DFT results

When LiNbO3-type lead nickelate (species: CO2 H2O) is calculated with r2SCAN meta-GGA, the energy given off on taking up CO2 is 0.95 eV per molecule, the mass that the first step takes up as CO2 is 7 %, the energy given off on taking up H2O is 0.71 eV per molecule and the mass that the first step takes up as H2O is 2.9 %.